Crystal	Case	Functional	Remark	Binding energy of Br relative to a free Br atom (positive if bound), charge state 0 before and after binding [eV]	Binding energy relative to an isolated Br atom with the Fermi level at the Si valence band maximum (positive = bound) [eV]	Dissociation energy to release a free Br atom with the Fermi level at midgap of Si (positive if bound) [eV]	Binding energy relative to an isolated Br atom with the Fermi level at the Si conduction band minimum (positive = bound) [eV]
Si dangling bond (backed by three O) with added Br near the interface of SiO2 on Si(001)	3.1 Å into the amorphous SiO2 from interface 1	HISS	one site in one model; the site was built around H, so may be tight; a lower structure may be missing; not checked against measurements	4.29	3.87	4.29	4.29